1. gas-phase reaction PF3 + H2O → PF2(OH) + HF: r2SCAN-D4//PBE0-D3(BJ) (remark: not checked against measurements) enthalpy of reaction at 298 K 20.5 kJ mol⁻¹
2. W in Im-3m, jump of one solute Hf atom into a neighboring W vacancy, 2.74 Å jump with fractional vector 0.5, 0.5, 0.5: PBEsol + a wind-force scattering model (remark: the same calculation in r2SCAN missed its lab check; its sign is often wrong in transition metals) wind effective charge–resistivity product K for current along the hop direction (negative if the atom is pushed with the electrons) 59 μΩ·cm
3. chlorine incorporated in place of oxygen in an amorphous Ga-Zn-O network (Ga-to-Zn ratio of 1 to 5), at an O site originally bonded to Zn at 1.90 Å, Zn at 1.95 Å, Zn at 1.99 Å, Zn at 2.06 Å: HSE06 (relaxed in HSE06) (remark: a learned potential made the glass; not checked against measurements; one site in one model) reaction energy ΔE for V_O (charge 0) + ½Cl2 → filled site (charge +1) with E_F at the conduction band minimum (negative if favourable) -1.87 eV, reaction energy ΔE for V_O (charge +2) + ½Cl2 → filled site (charge +1) with E_F at the conduction band minimum (negative if favourable) -2.51 eV
4. SiO2(101) surface (α-cristobalite) bearing 4.9 OH/nm² as single silanols, reaction Hf-O-H* + Ti(OMe)4 → Hf-O-Ti(OMe)3* + MeOH (next cycle's ligand exchange; following O-H* + HfCl4 → O-HfCl3* + HCl and then O-HfCl3* + H2O → O-HfCl2(OH)* + HCl and then O-HfCl2(OH)* + H2O → O-HfCl(OH)2* + HCl and then O-HfCl(OH)2* + H2O → O-Hf(OH)3* + HCl; the grafted Hf is bonded to one O and one OH of the surface), 1.63 nm² cell: r2SCAN+rVV10 (remark: this method missed its lab check on barriers) activation barrier relative to the adsorbed state 0.87 eV, transition state energy with respect to the isolated reactants -1.32 eV, reverse barrier from the adsorbed products 0.70 eV, maximum uphill energy along the full pathway through desorption, from any state to any later one 1.32 eV
5. a-InGaZnO (In:Ga:Zn = 2:1:1), O atom (bonded to 3 In and 1 Zn; 3.24 Å from the defect) at interstitial H (charge -1; as a hydroxyl; nearest metals Ga at 2.4 Å, In at 2.5 Å, In at 2.6 Å, Zn at 2.7 Å and In at 3.0 Å): HSE06 on r2SCAN geometries (remark: such values missed their lab check; a learned potential made the glass; it may ionize in a larger cell; metals trap two of the electrons, and in HSE06 such forms are almost never as stable as charge +1) ¹⁷O quadrupole coupling C_Q (eQV_zz/h) 1.93 MHz
6. a-InGaZnO (In:Ga:Zn = 2:1:2), O atom (bonded to 1 In, 1 Ga and 2 Zn; to 1 In, 1 Ga and 1 Zn without the defect; 3.69 Å from the defect) at interstitial H (charge -1; as a hydroxyl; nearest metals Ga at 2.3 Å, In at 2.4 Å, In at 2.6 Å, Zn at 2.7 Å and In at 2.9 Å): r2SCAN meta-GGA (remark: such values missed their lab check; a learned potential made the glass; metals trap two of the electrons, and in HSE06 such forms are almost never as stable as charge +1) ¹⁷O quadrupole coupling C_Q (eQV_zz/h) 2.44 MHz, asymmetry parameter of the nuclear quadrupole interaction 0.34
7. wz-GaN:Mg,Si with 16.7% Mg and 16.7% Si as percentages of all cation sites, stress-free, one quasi-random Ga32Mg8Si8N48 cell: HSE06 hybrid DFT (remark: not checked against measurements) ε_⊥(0) relative to c at fixed strain 9.28, ε_33^S (static) 10.28
8. defect complex of Mg_Ga and H near the interface of amorphous HfO2 on amorphous InGa3Zn2O8, 2.9 Å into the amorphous InGa3Zn2O8 from interface 1: HSE06 hybrid DFT (remark: one site in one model; a metastable level; this method missed its lab check) ε(+2/+1) − E_VBM, a-InGa3Zn2O8 1.38 eV, ε(+1/0) − E_VBM, a-InGa3Zn2O8 1.05 eV